First-principles data

| crystal | system | method | remark | harmonic wavenumber [cm-1] |
|---|---|---|---|---|
| amorphous SiO2 slab bearing 4.1 OH per square nanometer of surface | band of the bend of OH bonded to Si (one mode per cell) at the reacting site after the step O-H* + SiPh(OMe)3 → O-SiPh(OMe)2* + MeOH, in-plane cell area of 1.5 nm² | PBEsol | such values missed their lab check in r2SCAN+rVV10; one small patch, and a learned potential made the glass; the product may have lower forms | 1072 |
| bare silicon (001) surface with a 2×1 reconstruction | band of the symmetric C-H stretch of CH3 bonded to Si (one mode per cell) at the reacting site after the step SiH3CH3(g) → SiH2CH3* + H* (at the two atoms of one dimer (bare Si and bare Ge)), in-plane cell area of 2.4 nm² | PBEsol | the product may have lower forms | 2949 |